DFT-LDA run on NbRu2IrO8 in Cmm2, +2% axial strain in the [001] direction finished: density of states within about 0.4 eV of the Fermi energy = 0.472 states/eV per atom, energy relative to the unstrained structure = 2.936 meV/atom, uniaxial stress (tension positive) = 5.091 GPa
GGA-PBE run on Fe3SSe2 in P-6m2, -0.8% axial strain in the [1-100] direction finished: density of states within about 0.4 eV of the Fermi energy = 1.124 states/eV per atom, spin polarisation near the Fermi level = -41.65 %, largest on-site spin moment = 2.649 μ_B, energy relative to the unstrained structure = 0.239 meV/atom, uniaxial stress (tension positive) = -0.604 GPa
GGA-PBEsol run on Mn3Cu3CdAl5 in P4mm finished: density of states within about 0.4 eV of the Fermi energy = 0.478 states/eV per atom, spin polarisation near the Fermi level = -23.24 %, largest on-site spin moment = 2.621 μ_B
GGA-PBEsol run on V3N5 in Cmcm, cell parameters taken from Ta3N5 finished: density of states within about 0.4 eV of the Fermi energy = 0.161 states/eV per atom